When tetragonal Ta-Co compound Ta₃Co₂ (I4/mmm, no. 139) is calculated with EAM (force field), the lowest optical phonon at the zone centre (negative if imaginary) is 83.94 cm⁻¹. When CrCo7 (P-6m2) is calculated with LDA (remark: doubtful), the density of states within about 0.2 eV of the Fermi level is 1.089 states/eV per atom, the spin polarisation near the Fermi level is -8.75 %, the shear modulus (Hill average) is 146.5 GPa, the Young's modulus (Hill average) is 372.1 GPa, the elastic constant C11 is 471.9 GPa and the elastic constant C12 is 181.5 GPa. We ran HSE12s on trigonal Al₂In₂NP₃ (P3m1, no. 156) (same cell size and shape as Ga₂Al₂NP₃) and found that its calculated smallest direct gap is 0.233 eV. We ran PBEsol on monoclinic Au₄CoSn₂S₇ (gold cobalt tin sulfide) (C2, no. 5) (remark: not the ground state; doubtful: the gap is so narrow that the bands may be inverted) and found that its mean electron mass is 1.26 m_e.